Simulation summary

* TiAg2 (space group P6/mmm): EAM (force field) lowest q = 0 optical phonon frequency ν_opt (minus sign if imaginary) -31.31 cm-1
* L12 NbRh3, copper-on-rhodium substitution (Cu_{Rh}), 4.17% Cu-doped: DFT (PBEsol) density of states within about 0.4 eV of the Fermi energy 0.642 states/eV per atom